DFT results

crystal & symmetry & case & theory & remark & result & expt. \\
\hline
scheelite SrWO₄ & - & (001) surface plane, 11.8 Å thick layer & WC & doubtful: it includes the strain energy of another functional's geometry & specific surface energy 0.53 J m⁻² & - \\
B2 KCl & - & (110) surface plane, 7.9 Å thick layer & r²SCAN+D4 & - & IP 5.81 eV & KCl (phase not stated): ionisation energy 8.6 eV (valence band below vacuum level, electron absorption) \\
Ga₃AsSb₂ & P3m1 & (112̄0) surface plane, 6.4 Å thick layer & GGA-PBEsol & doubtful: it includes the strain energy of another functional's geometry & specific surface energy 0.61 J m⁻² & - \\
CoNi₃Si₈ & Cmmm & neutral Si antisite on the Ni site (site 1 of 2), relative to the pure elements, supercell of 24 atoms & GGA-PBE & - & E_f 3.04 eV & - \\
tetragonal gamma-LiAlO₂ & - & (001) surface plane, 6.3 Å thick layer & rigid-ion Morse (force field) & - & specific surface energy 1.98 J m⁻² & - \\
TiRuO₄ & Cmmm & (010) surface plane, 6.6 Å thick layer & r²SCAN & - & IP 5.74 eV & - \\
Si₄Sn₃Ge & Pm3̄m & - & GGA-PBE & - & density ρ 5.211 g/cm³; average nearest-neighbor distance 2.783 Å; cell length a 5.566 Å; mean Sn–neighbor distance (6 nearest neighbors) 2.783 Å; mean Ge–neighbor distance (6 nearest neighbors) 2.783 Å & - \\
TiTaGe₂Si₂ & C2 & - & r²SCAN & - & average DOS within approximately ±0.4 eV of the Fermi level 0.302 states/eV per atom & - \\
HfNiAl & P6̄2m & - & LDA & - & theoretical electronic band gap 0.00 eV & - \\
Hg₂STe & R3m & Li incorporated on the Hg sublattice (next to 3 S and 1 Te), 1 in every 14 substituted & LDA & - & cell length a 4.291 Å; unit cell dimension c 21.43 Å; avg. dopant–NN distance (4 neighbors) 2.568 Å; ΔV_atom/V_atom -2.027 % & - \\
carobbiite (KF) & - & (001) surface plane, 16.3 Å thick layer & r²SCAN & doubtful: it includes the strain energy of another functional's geometry & specific surface energy 0.24 J m⁻² & - \\
Fe₂O₃ & R3̄c & (0001) surface plane, 8.8 Å thick layer & GGA-PBEsol & - & average nearest-neighbor distance 1.835 Å; distance between the top and bottom atomic planes of the slab 7.495 Å; closest atom–atom distance 1.799 Å & - \\
WMoS4 & P-3m1 & Re substituting for Mo, 1 in 8 & HSE06 & - & theoretical energy gap between occupied and unoccupied states 0.000 eV & - \\
Ti₂PtAu & P4/mmm & - & GGA-PBEsol & - & cell length a 2.816 Å; unit cell dimension c 7.849 Å; density ρ 13.02 g/cm³; average nearest-neighbor distance 2.764 Å; closest atom–atom distance 2.747 Å & - \\
Co & Fm3̄m & (001) surface plane, 19.0 Å thick layer & RPBE & doubtful: it includes the strain energy of another functional's geometry & specific surface energy 2.18 J m⁻² & Co (Fm-3m): mean surface energy 2.282 J/m² (high temperature, near melting point) \\
InVO3 & R32 & - & GGA-PBE & - & C13 130.8 GPa; C33 214.5 GPa; C44 64.72 GPa; largest local spin magnetic moment μ_spin 1.511 Bohr magnetons & - \\
CoMoGe2 & P21 & - & GGA-PBEsol & - & mean atomic volume 13.8 Å³ per atom & - \\
V₂N & I4₁/amd & (110) surface plane, 4.2 Å thick layer & WC & - & workfunction 3.73 eV & - \\
Se & Pbam & (110) surface, 18.1 Å film & GGA-PBEsol & doubtful & average DOS within approximately ±0.2 eV of the Fermi level 0.440 states/eV per atom & - \\
ScAlN2 & C2/m & - & GGA-PBE & doubtful: it includes the strain energy of another functional's geometry & formation energy from the elements -1.52 eV/atom & - \\
K₄NaCl₅ & C2/m & neutral K monovacancy (site 2 of 2), relative to the pure elements, supercell of 30 atoms & PET-OMat-S (machine-learned potential) & - & E_f 3.63 eV & - \\
Sr₄BiSb & I4mm & (100) surface plane, 5.0 Å thick layer & vdW-DF-cx & - & IP 0.79 eV & - \\
IrRhPd2 & C2/m & (010) surface, 8.1 Å film & GGA-PBEsol & - & specific surface energy 2.46 J m⁻² & - \\
Ga₂AlPAs₂ & P3m1 & neutral Ga antisite on the As site (next to 3 Al and 1 Ga), relative to the pure elements, supercell of 24 atoms & r²SCAN & doubtful: it includes the strain energy of another functional's geometry & E_f 2.73 eV & - \\
ZnSe2O5 & Pbcn & neutral O vacancy (site 2 of 3), 32-atom cell & HSE06@PBE & - & theoretical max. energy gap near EF 2.827 eV; theoretical energy gap between occupied and unoccupied states 2.827 eV & - \\
Sn₂SeTe & R3̄m & (112̄0) surface plane, 6.5 Å thick layer & SevenNet-l3i5 (machine-learned potential) & - & specific surface energy 0.40 J m⁻² & - \\
2H β-GaSe & - & nanosheet, 1 ML & PBE0@PBE & - & EA 3.07 eV & GaSe (phase not stated): electron affinity 3.35 eV \\
Hf₂Zr₂CN₃ & Imm2 & neutral Hf monovacancy (next to 2 C and 4 N), relative to the pure elements, supercell of 32 atoms & GGA-PBEsol & - & E_f 4.85 eV & - \\
SnGeSSe & R3m & - & GGA-PBEsol & doubtful: it relaxed to a cell whose proportions differ from the given one's by over 8%; without LO-TO splitting & highest Γ-point phonon frequency 205 cm⁻¹ & - \\
In₃AsSb₂ & P3m1 & - & LDA & - & theoretical electronic band gap 0.00 eV & - \\
TiMoSi & Ima2 & Ge incorporated on the Si sublattice, 1 in every 8 substituted & r²SCAN & - & cell length a 4.974 Å; b-axis lattice constant 6.024 Å; unit cell dimension c 5.961 Å; avg. dopant–NN distance (10 neighbors) 2.581 Å; ΔV_atom/V_atom 0.657 % & - \\
Sr₂ZrRuO₆ & I4/m & - & LDA & - & formation energy from the elements -3.14 eV/atom & - \\